the Si–O bond-breaking reaction in aqueous OH⁻ etching of strained SiO₂, modeled at SiF₂-O in the ring cluster SiF₂O(SiH₂O) (3 additional explicit water molecules, 1 M etchant, associative mechanism) was studied in ωB97M-V/C-PCM//B3LYP-D4 (remark: this method missed its lab check; rough, as its top isn't a saddle), where its Gibbs energy barrier at 25 °C (largest rise from the reactants or any minimum reached first) equals 41.0 kJ/mol and its log10 of the Eyring rate per bond in s⁻¹ (25 °C, 1 mol/L of etchant) equals 5.6.

the aqueous cleavage of the Zn-O bond of Zn(OH)(H2O)2-OZn(OH)(H2O)2 (a cluster model of an oxide of In, Ga, Zn or Sn, such as IGZO or ITO) by water (3 further explicit waters, in pure water, hydrolysis) was studied in r2SCAN-D4/SMD//B3LYP-D4 (remark: this method missed its lab check; the metal has fewer neighbors than in many solids, so may react far more easily than its film; the metal may hold too few waters; ωB97M-V's barriers on metals are below measured ones; forms with a further bridge, which can be much lower, were left out), where its Gibbs energy barrier at 25 °C (largest rise from the reactants or any minimum reached first) equals 36.0 kJ/mol and its log10 of the Eyring rate per bond in s⁻¹ (25 °C, in pure water) equals 6.5.

the aqueous cleavage of the Si-O bond of Si-OH at a corner of the cube Si8O12, whose other corners bear H (a cluster model of SiO2) by HF with H3O⁺ (3 additional explicit water molecules, 1 M preassociated etchant, associative pathway) was studied in LC-ωPBE-D3(BJ)/SMD//B3LYP-D4 (remark: this method missed its lab check), where its Gibbs energy barrier at 25 °C (largest rise from the reactants or any minimum reached first) equals 71.5 kJ/mol and its log10 of the Eyring rate per bond in s⁻¹ (25 °C, 1 mol/L of preassociated etchant) equals 0.3.

the aqueous cleavage of the Si-Ge bond of SiH2(GeH3)-GeH3 (a cluster model of SiGe) by water (3 further explicit waters, in pure water, an alternative to the lowest path found, direct path with no adduct) was studied in ωB97M-V/C-PCM//B3LYP-D4 (remark: this method missed its lab check; rough, as a constrained structure stands in for a saddle; ωB97M-V's barriers for Ge and SiGe are far above those from measured etch rates), where its Gibbs energy barrier at 25 °C (largest rise from the reactants or any minimum reached first) equals 136.4 kJ/mol.

Within ωB97M-V/SMD//B3LYP-D4, the breaking of the germanium-germanium bond in Ge(GeH₃)(OH)₂-GeH₃ (a molecular model of germanium) by liquid water (pure water, 3 explicit water molecules added, via the associative pathway) (remark: this method missed its lab check; ωB97M-V's barriers for Ge and SiGe are far above those from measured etch rates) is found to have a Gibbs energy barrier at 25 °C (largest rise from the reactants or any minimum reached first) of 135.7 kJ/mol and a log10 of the Eyring rate per bond in s⁻¹ (25 °C, in pure water) of -11.0.

the SiH₂(OH)-Si(GeH₃)₃ + H₂O₂ reaction in water (Si-Si bond oxidation, SiGe cluster model) (reactants plus 3 explicit H2O, etchant conc. 1 M, multistep oxidative route) was studied in LC-ωPBE-D3(BJ)/SMD//B3LYP-D4 (remark: this method missed its lab check), where its Gibbs energy barrier at 25 °C (largest rise from the reactants or any minimum reached first) equals 121.2 kJ/mol and its log10 of the Eyring rate per bond in s⁻¹ (25 °C, 1 mol/L of etchant) equals -8.4.

aqueous Si–N bond cleavage by HF and H₃O⁺ at a SiH-NH corner site of the Si₄(NH)₆ cage model of silicon nitride (other corners H-terminated) (with 3 additional explicit waters, etchant as a preformed complex at 1 M, direct adduct-free alternative to the lowest pathway located) was studied in LC-ωPBE-D3(BJ)/SMD//B3LYP-D4 (remark: this method missed its lab check; ωB97M-V's Si-N barriers are far below those from measured etch rates), where its Gibbs energy barrier at 25 °C (largest rise from the reactants or any minimum reached first) equals 0.4 kJ/mol.

Within PBE0-D3(BJ)/SMD//B3LYP-D4, the aqueous cleavage of the Al-O bond of Al(OH)F(H2O)-OAl(OH)2(H2O) (a cluster model of Al2O3) by HCl (3 further explicit waters, etchant at 1 mol/L, its parts already together, a path on which the metal first binds the new group) (remark: this method missed its lab check; the metal has fewer neighbors than in many solids, so may react far more easily than its film; the metal may hold too few waters; ωB97M-V's barriers on metals are below measured ones; forms with a further bridge, which can be much lower, were left out) is found to have a Gibbs energy barrier at 25 °C (largest rise from the reactants or any minimum reached first) of 69.8 kJ/mol and a log10 of the Eyring rate per bond in s⁻¹ (25 °C, 1 mol/L of preassociated etchant) of 0.6.